DFT results

formula, space group, case, functional, remark, result
Ta2W3Re, Cmm2, -, LAK, doubtful: it includes the strain energy of another functional's geometry, formation energy from the elements -0.02 eV/atom
GeSiO4, C2/c, -, DFT-PBEsol, -, formation energy from the elements -2.25 eV/atom
CdMnBi2, #129, -, PW91, -, minimum optical phonon frequency ω_min at the Γ point (imaginary modes negative) -27.23 1/cm
WMo2Se6, P3m1, -, PBE0@PBE, -, calculated lowest direct bandgap 2.503 eV
Pb2SnSe3, #47, P = 3 GPa, DFT-PBEsol, -, mean atomic volume 23.7 Å3/atom
GeSb2SeTe3, -, sheet, DFT-HSE06, -, calculated lowest direct bandgap 1.151 eV
ordered Ga2S1.5Te1.5, #71, P = 1 GPa, DFT-r2SCAN, -, electronic density of states near the Fermi level (within about 0.2 eV) 0.392 states/eV per atom
TiPt3Si4, #6, +3% equibiaxial strain in (001), DFT-PBE, -, strain energy Es 17.66 meV per atom; mean in-plane normal stress in the tension-positive convention 5.682 GPa
Ba2SrTi3O9, #38, +2.4% equibiaxial strain in (001), DFT-PBEsol, -, largest Sr–ligand distance in the first coordination shell 2.878 Å; εzz (z normal to the (001) plane) -1.182 %
Ti2Nb3N5, R-3m, at 20 GPa, DFT-PBEsol, -, unit-cell parameter a 2.970 Å; cell length c 37.21 Å; ρ_calc 7.787 g/cm³; mean NN distance 2.097 Å; Ti-site bond length averaged over the 6 nearest neighbours 2.063 Å
ZnPbAl, #99, -, DFT-PBEsol, -, elastic constant C11 84.69 GPa; elastic constant C12 29.40 GPa; elastic constant C13 41.78 GPa; elastic constant C33 83.44 GPa; elastic constant C44 -6.44 GPa
ordered Zn0.25Cd0.75Se, #215, -, PET-OMat-S (machine-learned potential), -, formation energy from the elements -0.64 eV/atom
ordered ZnS0.8Te0.2, #160, -, PET-OMAD-S+D3(BJ) (machine-learned potential), -, mean atomic volume 20.2 Å3/atom
NaReO4, I41/a, on the lattice of AgReO4, DFT-PBEsol, -, average electron effective mass 2.95 mₑ
Co3NiCu3Zn, #187, P = 6 GPa, PW91, -, net magnetization 0.60 μ_B/atom
Sr2Si, #62, -, DFT-PBEsol, -, calculated band gap 0.25 eV